We ran HSE06 ΔSCF on r2SCAN geometries on an In atom (neighbours O at 2.04, 2.11, 2.23, 2.23 and 2.36 Å; H at 1.78 Å; nearest metal Ga at 3.09 Å; 1.78 Å from the defect) at interstitial H (charge -1; as H on metal; nearest metals In at 1.8 Å, In at 2.2 Å, Zn at 2.8 Å, In at 3.2 Å and Ga at 3.4 Å) in amorphous InGaZnO_x (In/Ga/Zn molar ratio 3/2/1) (remark: not checked against measurements; a learned potential made the glass; usually not the lowest form at this charge; without the cell's charged background, about 0.2 eV higher per unit of positive charge) and found that its core-level In 3d binding-energy shift (relative to its element's mean in the defect-free film) is -0.83 eV.